First-principles data

At the PBEsol level, Ag4 Mg1 P2 (P4₂/mnm) shows an elastic constant C33 of 132.5 GPa, an elastic constant C44 of 26.75 GPa, a Poisson's ratio (Hill average) of 0.372, a longitudinal speed of sound in a polycrystal of 4.280 km/s, a transverse speed of sound in a polycrystal of 1.932 km/s and an elastic Debye temperature of 248.3 K.
According to rVV10, Hf2 S1 Se5 W1 (P3m1) has an elastic constant C33 of 48.57 GPa, an elastic constant C44 of 13.90 GPa and a Poisson's ratio (Hill average) of 0.225.
According to PBEsol, Lu1 N3 Zr2 (P3̄m1) has an elastic constant C33 of 434.0 GPa, an elastic constant C44 of 186.5 GPa, a Poisson's ratio (Hill average) of 0.221, a longitudinal speed of sound in a polycrystal of 7.112 km/s, a transverse speed of sound in a polycrystal of 4.255 km/s and an elastic Debye temperature of 610.4 K.
At the PBEsol level, Ga1 Ni1 Zr4 (I422) shows an elastic constant C33 of 147.6 GPa, an elastic constant C44 of 24.02 GPa, a Drude plasma energy (mean over directions) of 2.751 eV, a Drude plasma energy (in the basal plane) of 2.423 eV, a Drude plasma energy (along c) of 3.311 eV and a resistivity times mean free path, ρλ (mean over directions) of 16.65 10⁻¹⁶ Ω m².